Calculated properties

Calculations on 1:1 complex formation in water (Sb(OH)₃ + NH₃ ⇄ Sb(NH₃)(OH)₃) with ωB97M-V/SMD//B3LYP-D4 with 12 explicit outer waters plus a DLPNO-CCSD(T) correction found without them (remark: not checked against measurements, and ωB97M-V/SMD's mean absolute error on binding constants is 1.8 log units) yield a log10 of the equilibrium constant at 25 °C of -0.6.